Calculated properties

When SiGe (F-43m) with Mg on 3.12% of the Ge sites (7.3×10²⁰ cm⁻³) (ordered alloy, periodic array of neutral dopants, at the undoped r2SCAN lattice, no spin-orbit coupling) is calculated with LAK on r²SCAN geometries (remark: not checked against measurements), the calculated band gap of the undoped host is 1.112 eV.
We ran LAK on r²SCAN geometries on an O atom (bonded to 4 In; 3.50 Å from the defect) at interstitial H (charge +1; as a hydroxyl; nearest metals In at 2.6 Å, In at 2.7 Å, In at 2.7 Å, In at 2.8 Å and In at 2.8 Å) in indium zinc oxide (amorphous, 5 In per 1 Zn) (remark: such values missed their lab check; a learned potential made the glass) and found that its quadrupole coupling C_Q of ¹⁷O is -2.45 MHz.